Computed values

Crystal; Case; Method; Remark; Result
Mo(CH3)F5 adsorbed on Mo(111); -; rev-vdW-DF2; this method missed its lab check; formation energy (against Mo(s), CH4(g), HF(g) and H2(g)) -4.56 eV
gaseous PtCl3; name: platinum trichloride; PBE0-D3(BJ)//ωB97X-D3(BJ); not checked against measurements; "vertical ionization energy 10.19 eV; adiabatic ionization energy 9.86 eV; vertical electron affinity 3.86 eV; adiabatic electron affinity 4.02 eV; anion vertical detachment energy 4.14 eV"